Simulation summary

Compound; Space group; System; Method; Result; lab value
monoclinic FeKSe2; C2/c; -; DFT-HSE06; "calculated widest gap in the density of states around E_F 2.003 eV; calculated energy separation between the highest filled and lowest empty states 2.003 eV; largest on-site spin moment 3.623 μB"; ordered moment = 3 μB (for Fe, moment perpendicular to chain)
hexagonal ordered InSe0.75S0.25; P-6m2; bismuth incorporated on the selenium sublattice (site 2 of 3), 1 in every 18 substituted; HSE06+D3(BJ); "calculated widest gap in the density of states around E_F 0.944 eV; calculated energy separation between the highest filled and lowest empty states 0.000 eV"; -
stannite CdCu2GeTe4; -; -; DFT-PBEsol; "calculated widest gap in the density of states around E_F 0.321 eV; calculated energy separation between the highest filled and lowest empty states 0.000 eV"; -
rhombohedral TaFeMn2O6; R3; chromium incorporated on the manganese sublattice (site 1 of 2), 1 in every 8 substituted; DFT-HSE06; "calculated widest gap in the density of states around E_F 1.596 eV; calculated energy separation between the highest filled and lowest empty states 0.000 eV; total magnetic moment per cell 17 μB; largest on-site spin moment 4.538 μB"; -